r2SCAN+rVV10 gives ZrHf2SSe5 [P3m1] a directional harmonic mean hole mass ⟨1/mh*⟩⁻¹ of 0.284 mₑ.